First-principles data

crystal, case, method, remark, result
a-HfO2 (6.7 F/nm²), "surface Hf atom (bonded to F and 5 O, and to O of the adsorbate; 3.3 Å below the adsorbate-free surface's top heavy atom) beside reacted acetic acid (split into C2H3O2 (on Hf) and H (on O)), surface concentration Γ = 0.84 nm⁻²", PBEsol ΔSCF on r2SCAN+rVV10 geometries, "its lab check passed, but had no case like this; one small patch, and a learned potential made the glass; the surface is metastable, as it has a lower form; its calibration, in a metal, may not carry over; other products may be lower; less sure for a transition metal in a compound", "core-level Hf 4f7/2 binding energy (from the vacuum level of the adsorbate-free surface, calibrated to one measured line) 21.80 eV"
bare RuAl (110) substrate, "Hf atom (bonded to 4 Cl, and to Al of the surface) of intact adsorbed HfCl4, surface concentration Γ = 1.00 nm⁻²", RPBE ΔSCF on r2SCAN+rVV10 geometries, "its lab check passed, but had no case like this; its calibration, in a metal, may not carry over; at best metastable, as a reacted form is lower; less sure for a transition metal in a compound", "core-level Hf 4f7/2 binding energy (from the Fermi level, calibrated to one measured line) 15.47 eV"